First-principles data

HSE06 on r²SCAN+rVV10 geometries predicts that polar orthorhombic (Pca21) ZrO₂ with Zn on 3.12% of the cation sites and compensating vacancies on 1.56% of the O sites (Zr₃₁ZnO₆₃ SQS (one configuration), (111) film strained biaxially by -2%, collective polarization reversal with role reversal of polar and spacer layers) has a computed band-gap energy (at the transition state) of 5.2 eV.

ωB97M-V/C-PCM//B3LYP-D4 predicts that aqueous-phase scission of the titanium–oxygen bond in TiF₃-OTi(OH)₃ (a molecular model for TiO₂) by the F⁻ ion (3 additional explicit water molecules, 1 M etchant, pathway in which the metal first binds the incoming group) (remark: this method missed its lab check; the metal has fewer neighbors than in many solids, so may react far more easily than its film; the metal may hold too few waters; ωB97M-V's barriers on metals are below measured ones; forms with a further bridge, which can be much lower, were left out) has an effective activation Gibbs energy at 25 °C (maximum rise above the lowest preceding minimum, reactants included) of 64.4 kJ mol⁻¹ and a log10 of the Eyring rate constant per bond (s⁻¹) at 25 °C and 1 M etchant of 1.5.

HISS predicts that Sn on Ga's site with added H near the interface of amorphous HfO2 on amorphous InGaZnO4 (2.4 Å into the amorphous InGaZnO4 from interface 2) (remark: one site in one model; shallow levels aren't counted) has a stable charge q between the valence and conduction band edges of a-InGaZnO₄ of 2 e.

DD-r²SCAN gives the point defect V_Y in cubic Y₂O₃ (6-fold O-coordinated Y site, mean distance 2.28 Å, total magnetic moment 1 μB for q = 0 and 0 μB for q = -1) (remark: one charge is never the lowest (negative U)) a total mass-weighted distortion ΔQ (0/-1) of 2.91 amu^½ Å and a maximum ionic displacement between the 0 and -1 charge states of 0.14 angstrom.

r²SCAN+rVV10 predicts that a vacuum-separated Hf₀.₅Zr₀.₅O₂ (011) slab containing 8 cation planes and constructed from the non-centrosymmetric orthorhombic structure (space group Pca2_1) (polar c axis, alternating Hf and Zr planes, under -1.5% biaxial strain, clean surfaces) (remark: not checked against measurements; it may have no barrier to the lower form; only metastable) has a d_1,2 (cation layers numbered from the P+ surface) of 1.384 angstrom, a d_2,3 (cation layers numbered from the P+ surface) of 2.032 angstrom, a d_3,4 (cation layers numbered from the P+ surface) of 1.743 angstrom, a d_4,5 (cation layers numbered from the P+ surface) of 2.064 angstrom, a d_5,6 (cation layers numbered from the P+ surface) of 1.514 angstrom and a d_6,7 (cation layers numbered from the P+ surface) of 2.065 angstrom.

PBEsol on r²SCAN geometries gives interstitial Si diffusion in hexagonal TaN (P-62m) (remark: not checked against measurements; may not be converged with the cell's size; a lower path may be missing) a dissolution energy of Si at the rate-limiting saddle point (reference: bulk silicon) of 9.50 eV.

optB88-vdW//rev-vdW-DF2 predicts that the reaction Ir(EtCp)(chd)* → Ir(chd)* + (EtCp)* on Ir(211) precovered with 1.6 (EtCp) per nm² (1.82 nm² cell, chd: 1,3-cyclohexadiene) (remark: the same calculation in rev-vdW-DF2 missed its lab check on clean surfaces' barriers; the barrier may be far too high, as the path may not begin at the reactant's lowest pose; it binds differently on the clean surface) has a ΔETS relative to the clean surface (gas-phase reference for both) of 2.68 eV.

PW6B95-D3(BJ)//ωB97X-D3(BJ) predicts that the reactant complex of the gas-phase ligand exchange Cu(dmap)2 + SiH2Cl2 → CuH(dmap) + SiHCl2OCH(CH2N(CH3)2)(CH3) (doublet; dmap: 1-dimethylamino-2-propoxide) (remark: not checked against measurements) has a relative enthalpy ΔH at 298 K (isolated reactants taken as zero) of -69.3 kJ mol⁻¹.

r²SCAN on HSE06 geometries gives Ba_Hf-Cuᵢ in m-HfO₂ (charge 0, spin 1/2, about C1 symmetry, nucleus: O with 1 Cu at 1.93 Å and 3 Hf at 2.13 to 2.21 Å, 1.93 Å from the atom with the most spin) (remark: in a test radical the isotropic part was over 25% off the all-electron value) a ¹⁷O isotropic hyperfine coupling constant of -38.6 MHz and an axial component of the ¹⁷O hyperfine tensor, (A∥ − A_iso)/2 of -19.6 MHz.

r2SCAN meta-GGA predicts that Hf_Al-Hf_Al in alpha-Al₂O₃ (q = -2) has a q_Bader(O) for one atom 1.5 Å from the defect center of -1.51 e, an O Bader charge averaged over 2 atoms located 2.4 Å from the center of the defect of -1.61 e, a q_Bader(Al) for one atom 2.4 Å from the defect center of 1.74 e, a q_Bader(O) for one atom 2.5 Å from the defect center of -1.62 e, a q_Bader(O) for one atom 2.6 Å from the defect center of -1.64 e and a q_Bader(Al) for one atom 2.8 Å from the defect center of 2.51 e.

r²SCAN with HSE06 band edges predicts that Ir on Al's site in InAl3As4 (P-43m) (an ordered alloy) (remark: spin-orbit coupling matters here, and is left out; less sure for a partly filled d or f shell; a charge may not be stable) has a double donor level (1+/2+) above Ev of 0.25 eV and a double donor level (1+/2+) below Ec of 1.90 eV.

r2SCAN meta-GGA predicts that an extra F atom in amorphous Hf41Si11N48 (in one cell, at the most stable site, with nearby atoms Hf 2.10, Hf 2.15, N 2.67 Å away, without zero-point energy) (remark: not checked against measurements; a learned potential made the glass) has an E_sol (most stable site, per atom, vs. F₂ gas) of -6.05 eV.

r²SCAN+rVV10 predicts that wurtzite ZnO with Sc on 12.5% of the cation sites and compensating vacancies on 6.25% of the cation sites (stress-free, one quasi-random Zn39Sc6O48 cell, uniform polarization reversal through the layered hexagonal structure) has a transition-state cell volume normalized per cation site of 22.81 Å3, a c/a (TS) of 1.311 and a computed band-gap energy (at the transition state) of 1.8 eV.

r²SCAN-D4/SMD//B3LYP-D4 gives the NH₃-assisted H₂O₂ oxidation of the Si-Si bond of the Si model cluster SiH₂(OH)-SiH₃ in aqueous solution (extra explicit H2O: 3, etchant: 1 M and preassociated, oxidation: multistep) (remark: this method missed its lab check) a G(reactant complex) − G(separated reactants) at 25 °C of 6.1 kJ mol⁻¹, a Gibbs free energy difference ΔG at 25 °C of transition state 1 (Si-O formation accompanied by H transfer) with respect to the sum of the isolated reactants of 29.0 kJ mol⁻¹, a ΔG(INT) vs. separated reactants (adduct, 25 °C) of 27.5 kJ mol⁻¹, a free energy of the second transition state (Si–O bond forming, Si–Si and O–O bonds breaking, hydrogen transfer) with respect to the isolated reactants at 25 °C of 18.3 kJ mol⁻¹ and a Gibbs free energy of the product complex relative to the separated reactants at 25 °C of -515.5 kJ mol⁻¹.

DFT (PBEsol) gives a single Sb atom adsorbed at the B step edge (triangular microfacet) of Ti(0001) (remark: not checked against measurements) an E_ads at the step foot (vs. free atom, negative = bound) of -5.470 eV.

transition-state theory on r²SCAN+rVV10 predicts that the reaction Se-Se + HCl → Se-Cl + H-Se of one molecule with one Se-Se bond in amorphous As2Se3 (at one 2.35 Å bond picked for a low transition state and for a low product, with the attacked Se bonded to 1 Se and 1 As, and the leaving Se to 1 Se and 1 As at an angle of 92° to the bond) (remark: not checked against measurements; a learned potential made the glass; may be several orders of magnitude too high; the highest of 2 saddles; no tunnelling or back reaction) has a lg k at 25 °C (rate constant k in s⁻¹, reactant molecule already beside the bond) of 3.1 and a base-10 logarithm of the per-bond reaction rate in s⁻¹ under equilibrium with the gas phase (p = 1 bar, T = 25 °C) of -6.4.